PtSiS (space group Pca2_1, #29)
functional: PET-OMAD-S (machine-learned potential)
remark: without LO-TO splitting
highest-frequency Γ mode without LO–TO splitting: 436 cm⁻¹

Co4Ni5 (space group I4/mmm, #139)
functional: EAM (force field)
remark: without LO-TO splitting
highest-frequency Γ mode without LO–TO splitting: 274 cm⁻¹

SrPtZn (space group P4/nmm, #129)
functional: PBEsol
remark: without LO-TO splitting
highest-frequency Γ mode without LO–TO splitting: 174 cm⁻¹

MgY6Ru5 (space group Immm, #71)
functional: MACE-MPA-0 (machine-learned potential)
remark: without LO-TO splitting
highest-frequency Γ mode without LO–TO splitting: 245 cm⁻¹

BaNiCu2 (space group R-3m, #166)
functional: PET-OMat-S (machine-learned potential)
remark: without LO-TO splitting
highest-frequency Γ mode without LO–TO splitting: 228 cm⁻¹

Mg2MnPd3 (space group P-3m1, #164)
functional: r²SCAN
remark: not the ground state; without LO-TO splitting
highest-frequency Γ mode without LO–TO splitting: 289 cm⁻¹

Nb4Ru5Co (space group C2/m, #12)
functional: PET-OMat-S (machine-learned potential)
remark: without LO-TO splitting
highest-frequency Γ mode without LO–TO splitting: 245 cm⁻¹

Sc2CoGa (space group Fm-3m)
functional: PBEsol
remark: not the ground state; without LO-TO splitting
highest-frequency Γ mode without LO–TO splitting: 254 cm⁻¹

Mg2YAg (space group F-43m)
functional: PBEsol
remark: without LO-TO splitting
highest-frequency Γ mode without LO–TO splitting: 249 cm⁻¹

Ti2Al3 (space group P4/m)
functional: PET-OMat-S (machine-learned potential)
remark: without LO-TO splitting
highest-frequency Γ mode without LO–TO splitting: 333 cm⁻¹

Ti2VGe2 (space group P4/mbm, #127)
functional: SevenNet-0 (machine-learned potential)
remark: without LO-TO splitting
highest-frequency Γ mode without LO–TO splitting: 269 cm⁻¹

Ca2AlBiO6 (space group P2_1/c, #14)
functional: PBEsol
remark: without LO-TO splitting
highest-frequency Γ mode without LO–TO splitting: 679 cm⁻¹